Calculated properties

An O atom (bonded to 3 In; 3.81 Å from the defect) at interstitial H (charge -1; as a hydroxyl; nearest metals Zn at 2.5 Å, In at 2.8 Å, In at 2.8 Å, Ga at 3.0 Å and Ga at 3.1 Å) in amorphous In-Ga-Zn oxide (In:Ga:Zn = 4:1:1) was studied in LAK on r2SCAN geometries (remark: such values missed their lab check; a learned potential made the glass; it may ionize in a larger cell; metals trap two of the electrons, and in HSE06 such forms are almost never as stable as charge +1), where its quadrupole coupling C_Q of ¹⁷O equals 4.62 MHz. Within LAK on r2SCAN geometries, an O atom (bonded to 2 Ga and 1 Zn at 1.85 to 1.99 Å) in amorphous InGaZnO4 of low density (5.53 g/cm³) (defect-free, quenched sample 1) (remark: such values missed their lab check; a learned potential made the glass) is found to have a quadrupole coupling C_Q of ¹⁷O of 4.41 MHz. An O atom (bonded to 3 In; 3.78 Å from the defect) at an O vacancy holding one H (charge +1; as H on metal; the missing O was bonded to 3 In and 1 Ga; nearest metals In at 2.1 Å, Ga at 2.1 Å, In at 2.4 Å, In at 2.6 Å and In at 3.3 Å) in amorphous oxide of In and Ga in the atomic ratio 2:1 was studied in r2SCAN (remark: such values missed their lab check; a learned potential made the glass), where its quadrupole coupling C_Q of ¹⁷O equals -3.26 MHz and its field-gradient asymmetry η equals 0.88. Within LAK on r2SCAN geometries, an O atom (bonded to 1 In, 1 Ga and 1 Zn at 1.89 to 2.03 Å) in amorphous phase of In-Ga-Zn-O with 1:1:2 cation stoichiometry (pristine, quenched model 4) (remark: such values missed their lab check; a learned potential made the glass) is found to have a quadrupole coupling C_Q of ¹⁷O of 3.88 MHz. An O atom (bonded to 3 In and 1 Zn; 3.39 Å from the defect) at interstitial H (charge +1; as a hydroxyl; nearest metals Ga at 2.3 Å, Zn at 2.5 Å, In at 2.7 Å, Ga at 2.7 Å and Zn at 2.8 Å) in amorphous In-Ga-Zn oxide (In:Ga:Zn = 2:1:1) was studied in r2SCAN (remark: such values missed their lab check; a learned potential made the glass), where its quadrupole coupling C_Q of ¹⁷O equals -1.39 MHz and its field-gradient asymmetry η equals 0.31. An O atom (bonded to 2 In and 1 Ga; 3.63 Å from the defect) at an O vacancy (charge 0; the missing O was bonded to 2 In and 2 Zn; nearest metals In at 1.7 Å, In at 2.2 Å, Zn at 2.2 Å, Zn at 2.6 Å and In at 3.4 Å) in amorphous phase of In-Ga-Zn-O with 4:2:3 cation stoichiometry was studied in HSE06 on r2SCAN geometries (remark: such values missed their lab check; a learned potential made the glass), where its quadrupole coupling C_Q of ¹⁷O equals -3.92 MHz. An O atom (bonded to 3 Ga; 2.77 Å from the defect) at interstitial H (charge -1; as a hydroxyl; nearest metals Ga at 2.6 Å, Ga at 2.6 Å, In at 2.8 Å, Ga at 3.1 Å and Ga at 3.1 Å) in amorphous In-Ga oxide (In:Ga = 1:5) was studied in LAK on r2SCAN geometries (remark: such values missed their lab check; a learned potential made the glass; metals trap two of the electrons, and in HSE06 such forms are almost never as stable as charge +1), where its quadrupole coupling C_Q of ¹⁷O equals 4.41 MHz. Within HSE06 on r2SCAN geometries, an O atom (bonded to 3 In and 1 Ga; 2.91 Å from the defect) (the higher in coupling of 2 such) at an O vacancy holding one H (charge +1; as H on metal; the missing O was bonded to 3 In and 1 Ga; nearest metals In at 2.0 Å, In at 2.2 Å, In at 2.3 Å, Ga at 2.9 Å and In at 3.7 Å) in amorphous oxide of In and Ga in the atomic ratio 3:1 (remark: such values missed their lab check; a learned potential made the glass; the sign means little, as η is near 1) is found to have a quadrupole coupling C_Q of ¹⁷O of 2.92 MHz. Within LAK on r2SCAN geometries, an O atom (bonded to 2 Ga and 2 Zn; 2.59 Å from the defect) at an O vacancy holding one H (charge -1; as H on metal; the missing O was bonded to 2 Ga and 2 Zn; nearest metals Ga at 1.3 Å, Zn at 1.8 Å, Zn at 2.0 Å, Zn at 3.1 Å and Ga at 3.6 Å) in amorphous phase of In-Ga-Zn-O with 1:3:6 cation stoichiometry (remark: such values missed their lab check; a learned potential made the glass; metals trap two of the electrons, and in HSE06 such forms are almost never as stable as charge +1; includes a lasting rearrangement of the glass) is found to have a quadrupole coupling C_Q of ¹⁷O of 3.99 MHz. An O atom (bonded to 1 Ga and 2 Zn at 1.86 to 1.98 Å) in amorphous oxide of Ga and Zn in the atomic ratio 1:1 (pristine, quenched model 2) was studied in r2SCAN with semicore states (remark: such values missed their lab check; a learned potential made the glass), where its quadrupole coupling C_Q of ¹⁷O equals 5.32 MHz. An O atom (bonded to 2 Ga and 1 Zn; 2.75 Å from the defect) at an O vacancy holding two H (charge 0; as two H on metals; the missing O was bonded to 2 Ga and 2 Zn; nearest metals Zn at 1.8 Å, Ga at 2.0 Å, Ga at 2.1 Å, Zn at 2.3 Å and Ga at 3.3 Å) in amorphous oxide of Ga and Zn in the atomic ratio 5:1 was studied in LAK on r2SCAN geometries (remark: such values missed their lab check; a learned potential made the glass), where its quadrupole coupling C_Q of ¹⁷O equals 5.67 MHz. Within LAK on r2SCAN geometries, an O atom (neighbours Zn at 1.96 Å (which has 4 O), Ga at 1.99 Å (3 O), Zn at 2.00 Å (4 O), Zn at 2.09 Å (4 O); 3.05 Å from the defect) at an O vacancy (charge 0; the missing O was bonded to 1 In, 1 Ga and 1 Zn; nearest metals Ga at 1.5 Å, Zn at 1.7 Å, In at 2.4 Å, Zn at 3.2 Å and In at 3.7 Å) in amorphous In-Ga-Zn oxide (In:Ga:Zn = 5:1:6) (remark: such values missed their lab check; a learned potential made the glass) is found to have a quadrupole coupling C_Q of ¹⁷O of -2.10 MHz and a field-gradient asymmetry η of 0.64. Within LAK on r2SCAN geometries, an O atom (bonded to 1 Ga and 3 Zn; 2.88 Å from the defect) at an O vacancy holding one H (charge +1; as H on metal; the missing O was bonded to 2 Ga and 1 Zn; nearest metals Ga at 1.8 Å, Zn at 1.9 Å, Zn at 2.5 Å, Ga at 3.2 Å and Zn at 3.6 Å) in amorphous oxide of Ga and Zn in the atomic ratio 1:2 (remark: such values missed their lab check; a learned potential made the glass; includes a lasting rearrangement of the glass) is found to have a quadrupole coupling C_Q of ¹⁷O of 3.33 MHz. Within HSE06 on r2SCAN geometries, an O atom (bonded to 2 In and 2 Ga; to 2 In and 1 Ga without the defect; 3.44 Å from the defect) at an O vacancy holding one H (charge -1; as H on metal; the missing O was bonded to 1 In and 2 Ga; nearest metals In at 1.5 Å, Ga at 1.7 Å, Ga at 2.7 Å, Ga at 3.5 Å and In at 3.7 Å) in amorphous oxide of In and Ga in the atomic ratio 1:1 (remark: such values missed their lab check; a learned potential made the glass; metals trap two of the electrons, and in HSE06 such forms are almost never as stable as charge +1) is found to have a quadrupole coupling C_Q of ¹⁷O of -2.45 MHz. Within LAK on r2SCAN geometries, an O atom (bonded to 2 In and 1 Ga; 3.83 Å from the defect) at interstitial H (charge -1; as H on metal; nearest metals In at 1.9 Å, In at 2.3 Å, In at 2.9 Å, Ga at 3.1 Å and Ga at 3.4 Å) in amorphous In-Ga-Zn oxide (In:Ga:Zn = 10:1:1) (remark: such values missed their lab check; a learned potential made the glass; usually not the lowest form at this charge) is found to have a quadrupole coupling C_Q of ¹⁷O of 5.44 MHz. Within r2SCAN, an O atom (bonded to 2 In and 1 Ga; 2.58 Å from the defect) at an O vacancy holding two H (charge 0; as two H on metals; the missing O was bonded to 2 In, 1 Ga and 1 Zn; nearest metals In at 2.1 Å, In at 2.1 Å, Ga at 2.3 Å, Zn at 2.8 Å and Ga at 3.3 Å) in amorphous In-Ga-Zn oxide (In:Ga:Zn = 3:1:2) (remark: such values missed their lab check; a learned potential made the glass; includes a lasting rearrangement of the glass) is found to have a quadrupole coupling C_Q of ¹⁷O of 5.48 MHz and a field-gradient asymmetry η of 0.43. An O atom (bonded to 3 Ga; 3.77 Å from the defect) at interstitial H (charge +1; as a hydroxyl; nearest metals Ga at 2.4 Å, Ga at 2.6 Å, Ga at 2.6 Å, Ga at 3.1 Å and Ga at 3.4 Å) in amorphous Ga<sub>2</sub>O<sub>3</sub> was studied in HSE06 on r2SCAN geometries (remark: such values missed their lab check; a learned potential made the glass; includes a lasting rearrangement of the glass), where its quadrupole coupling C_Q of ¹⁷O equals 6.01 MHz. Within HSE06 on r2SCAN geometries, an O atom (bonded to 2 In and 1 Ga; 3.14 Å from the defect) at an O vacancy (charge +2; the missing O was bonded to 1 In, 1 Ga and 1 Zn; nearest metals Ga at 1.9 Å, In at 2.1 Å, Zn at 2.3 Å, Zn at 3.2 Å and Zn at 3.3 Å) in amorphous phase of In-Ga-Zn-O with 1:1:4 cation stoichiometry (remark: such values missed their lab check; a learned potential made the glass; includes a lasting rearrangement of the glass) is found to have a quadrupole coupling C_Q of ¹⁷O of 5.39 MHz. An O atom (bonded to 1 In, 2 Ga and 1 Zn; to 2 Ga and 1 Zn without the defect; 2.57 Å from the defect) at an O vacancy holding two H (charge 0; as two H on metals; the missing O was bonded to 1 Ga and 3 Zn; nearest metals Zn at 1.7 Å, Zn at 1.9 Å, Zn at 1.9 Å, Ga at 2.4 Å and In at 3.5 Å) in amorphous phase of In-Ga-Zn-O with 1:2:1 cation stoichiometry was studied in HSE06 on r2SCAN geometries (remark: such values missed their lab check; a learned potential made the glass; includes a lasting rearrangement of the glass), where its quadrupole coupling C_Q of ¹⁷O equals -3.43 MHz.